{"formula": "Li3TeS3F", "sg": "R3m, rhombohedral", "xc": "DFT-r2SCAN", "hole mass (harmonic mean over directions) [m_e]": 1.092}
{"formula": "BaSc2Te4O12", "sg": "P-1", "case": "-1.2% uniaxial strain along [100]", "xc": "DFT-r2SCAN", "volume [Å³/atom]": 16.9}
{"formula": "RePt3S8", "sg": "C2/m", "xc": "rVV10", "mean distance from the Re site to its 6 nearest neighbours [Å]": 2.439}
{"formula": "TiPtSi2", "sg": "Pmmm, orthorhombic", "case": "[010] axis strained uniaxially by -2%", "xc": "PET-MAD-S 1.6 (machine-learned potential)", "remark": "doubtful: it relaxed to a cell whose proportions differ from the given one's by over 8%", "energy relative to the unstrained cell [meV/atom]": 2.208, "uniaxial stress, positive in tension [GPa]": -2.536}